First-principles data

formula; space group; case; method; cell volume per atom [Å³ per atom]
Mg4SSe2Te; I-42m; -; r2SCAN-L; 26.5
ordered Ga0.5Al0.5Sb; P-4m2; ordered P-4m2 structure with 67% unlike-atom pairs; PET-OMAD-S+D3(BJ) (machine-learned potential); 27.9